{"formula": "Mo2SeS3", "case": "ultrathin sheet", "xc": "r²SCAN+rVV10", "remark": "doubtful", "CBM depth below vacuum [eV]": 3.85}
{"formula": "ScSbSeTe2", "case": "ultrathin sheet, -1% uniaxial strain along the shortest lattice vector", "xc": "GGA-PBE", "remark": "doubtful", "CBM depth below vacuum [eV]": 4.94}
{"formula": "Ge4SSeTe2", "case": "ultrathin sheet, biaxial in-plane strain ε = +3%", "xc": "DFT-LDA", "CBM depth below vacuum [eV]": 4.14}
{"formula": "vanadium disulfide", "case": "ultrathin sheet, in the unit cell of VSe2", "xc": "GGA-PBE", "CBM depth below vacuum [eV]": 5.63}
{"formula": "hafnium trisulfide", "case": "ultrathin sheet, biaxial in-plane strain ε = +2.4%", "xc": "GGA-PBEsol", "CBM depth below vacuum [eV]": 4.86}
{"formula": "GaIn3Te4", "case": "ultrathin sheet, biaxial in-plane strain ε = -3%", "xc": "GGA-PBE", "remark": "doubtful", "CBM depth below vacuum [eV]": 3.91}
{"formula": "molybdenum disulfide", "case": "ultrathin sheet, in the unit cell of MoSe2", "xc": "GGA-PBE", "CBM depth below vacuum [eV]": 4.93}
{"formula": "SnGeSb4Te8", "case": "ultrathin sheet, εyy = +1.6%, other strain components zero, y in-plane and ⊥ shortest lattice vector", "xc": "HSE", "remark": "doubtful: the step to a band edge, which was taken from another method's bands, may not hold here", "CBM depth below vacuum [eV]": 5.13}